DFT results

At the HSE06 level, MnSiF6 (space group R-3) shows a calculated minimum direct band gap of 6.89 eV.

According to r²SCAN, CaScAs (space group I4/mmm) has a modulus of rigidity (G) of 41 GPa and a Young modulus of 100 GPa.

At the r2SCAN+U level, W5Li7O16 (space group P-1) shows a modulus of rigidity (G) of 40 GPa and a Young modulus of 103 GPa.

At the a search for hops corrected in HSE06 (with a learned potential, which alone relaxed some or all structures) level, VZrO4 (space group P2/c) shows an Em (H_i, 3D, HSE06) of 1.117 eV.

According to r²SCAN, Hf6CN2 (space group P-31m) (spin-restricted) has a crystallographic density Dx of 12.99 g/cm3, an energy of cohesion of 7.31 eV per atom and a density of states at the Fermi level of 0.815 per eV per atom.

According to HSE06, Ho2Ge2O7 (space group Fd-3m) (remark: 4f levels left out) has a calculated minimum direct band gap of 5.38 eV.

According to r2SCAN+rVV10, the (110) facet of Bi4Au2Ra (space group P42/mnm) has a surface energy per unit area of 0.49 J/m2.

At the r²SCAN level, MnYSi (space group P4/nmm) shows a bulk modulus B of 86 GPa.

According to a hydrogen-like model (on r2SCAN's band mass), As-site S (S_As) in SnZn2GeAs4 (space group I-4) (remark: a hydrogen-like estimate) has a HSE06 donor charge transition level below the conduction band minimum of 0.00 eV and a HSE06 ionization energy of the deepest defect level, measured from the nearer band edge of 0.00 eV.

At the band alignment in G0W0 (on r2SCAN's bands) level, the (100) facet of Pr3Si6N11 (space group P4bm) (remark: 4f levels left out) shows an IP (G0W0) of 5.81 eV and a G0W0 electron affinity of 1.12 eV.

According to r²SCAN, the (101) facet of Fe4Tc (space group Fmmm) has a surface energy per unit area of 2.64 J/m2.

At the r²SCAN level, Al2MgO4 (space group Imma) shows a total magnetic moment per atom of 0.00 μB/atom.

At the PBEsol level, CrTiAs (space group P-62m) shows a volume per atom of 13.6 Å^3/atom.

According to r2SCAN+rVV10, Ga2CuO4 (space group I41/amd) has a volume per atom of 10.1 Å^3/atom.

At the the study of adsorption in HSE06+D4 (starting from r2SCAN's structures) level, the (0001) facet of RuZrSi (space group P-62m) shows a HSE06+D4 adsorption energy of hydrogen of -1.267 eV.

At the r²SCAN level, MgCuZn (space group Imma) shows a formation enthalpy of -0.21 eV per atom.